## diamond-cubic Ge, Bi_Ge-N_Ge associate, at the measured lattice, charge 0, C3v symmetry, local vibrational mode: the only one, 2-fold degenerate
r²SCAN results
ν_harm(¹⁵N) − ν_harm(¹⁴N) for isotopic substitution of the defect N: -17.1 cm-1

## cubic AlAs, Si_Al-Te_As associate, charge 0, C3v symmetry, local vibrational mode: the 2nd highest of 3, mostly of atoms other than the defect's Si, 2-fold degenerate, in a phonon gap
r²SCAN results
remark: its lab check passed, but had no case like this
²⁸Si→³⁰Si isotope shift of the harmonic frequency for the defect's Si atom: -0.6 cm-1

## 4H-SiC, B_Si-B_Si associate, 4H polytype, charge 0, C1 symmetry, local vibrational mode: the 2nd highest of 4, mostly of atoms other than the defect's B and B, in a phonon gap
r²SCAN results
remark: its lab check passed, but had no case like this
isotopic shift of the harmonic frequency on replacing both ¹¹B atoms of the defect with ¹⁰B: 0.7 cm-1